compound  case  theory  remark  result
H-containing amorphous SiOCN (11 at.% H, simulated as Si40O40N18C10H14)  reaction Si-N + HBr → Si-Br + H-N of one molecule with one Si-N bond, at one 1.69 Å bond picked for a low transition state, with the attacked Si bonded to 2 O and 2 N, and the leaving N to 1 H and 2 Si at angles of 117° and 135° to the bond  PBE0-D3(BJ) on r2SCAN+rVV10 geometries  the glass is a bond-switching model  theoretical gap of the cell at Γ (before the molecule comes) 6.04 eV; theoretical gap of the cell at Γ (with the molecule beside it, before it reacts) 6.03 eV
non-crystalline GeS2  reaction Ge-S + H2 → Ge-H + H-S of one molecule with one Ge-S bond, at one 2.25 Å bond picked for a low transition state, with the attacked Ge bonded to 4 S, and the leaving S to 2 Ge at an angle of 104° to the bond  PBE0-D3(BJ) on r2SCAN+rVV10 geometries  a learned potential made the glass  theoretical gap of the cell at Γ (before the molecule comes) 2.79 eV; theoretical gap of the cell at Γ (in the product) 2.89 eV
non-crystalline Zn2SiO4  reaction Si-O + NH3 → Si-NH2 + H-O of one molecule with one Si-O bond, at one 1.63 Å bond picked for a low transition state, with the attacked Si bonded to 4 O, and the leaving O to 1 Si and 2 Zn at angles of 112° and 141° to the bond  PBE0-D3(BJ) on r2SCAN+rVV10 geometries  a learned potential made the glass  theoretical gap of the cell at Γ (before the molecule comes) 4.84 eV; theoretical gap of the cell at Γ (with the molecule beside it, before it reacts) 4.94 eV
amorphous Si30B8O72 (borosilicate glass, 4 B : 15 Si)  reaction Si-O + HCl → Si-Cl + H-O of one molecule with one Si-O bond, at one 1.61 Å bond picked as typical, with the attacked Si bonded to 4 O, and the leaving O to 2 Si at an angle of 144° to the bond  PBE0-D3(BJ) on r2SCAN+rVV10 geometries  the glass is a bond-switching model  theoretical gap of the cell at Γ (before the molecule comes) 8.28 eV; theoretical gap of the cell at Γ (with the molecule beside it, before it reacts) 8.14 eV; theoretical gap of the cell at Γ (at the transition state) 7.19 eV; theoretical gap of the cell at Γ (in the product) 7.93 eV
amorphous GeSe  reaction Ge-Se + H2O → Ge-OH + H-Se of one molecule with one Ge-Se bond, at one 2.37 Å bond picked as typical, with the attacked Ge bonded to 2 Se and 2 Ge, and the leaving Se to 2 Ge at an angle of 107° to the bond  r2SCAN+rVV10  a learned potential made the glass; the highest of 2 saddles  theoretical gap of the cell at Γ (at the transition state) 0.87 eV
non-crystalline Al3O3N  reaction Al-O + H2 → Al-H + H-O of one molecule with one Al-O bond, at one 1.78 Å bond picked for a low product, with the attacked Al bonded to 4 O and 1 N, and the leaving O to 3 Al at angles of 131° and 134° to the bond  PBE0-D3(BJ) on r2SCAN+rVV10 geometries  a learned potential made the glass  theoretical gap of the cell at Γ (before the molecule comes) 5.47 eV; theoretical gap of the cell at Γ (with the molecule beside it, before it reacts) 5.63 eV
non-crystalline Si2N2O  reaction Si-O + CH3OH → Si-OCH3 + H-O of one molecule with one Si-O bond, at one 1.64 Å bond picked as typical, with the attacked Si bonded to 1 O and 3 N, and the leaving O to 2 Si at an angle of 114° to the bond  r2SCAN+rVV10  a learned potential made the glass; the attacked bond doesn't fully break  theoretical gap of the cell at Γ (in the product) 3.33 eV
non-crystalline LaAlO3  reaction Al-O + H2 → Al-H + H-O of one molecule with one Al-O bond, at one 1.81 Å bond picked as typical, with the attacked Al bonded to 5 O, and the leaving O to 2 Al and 1 La at angles of 114° and 125° to the bond  r2SCAN+rVV10  a learned potential made the glass  theoretical gap of the cell at Γ (before the molecule comes) 4.15 eV; theoretical gap of the cell at Γ (with the molecule beside it, before it reacts) 4.20 eV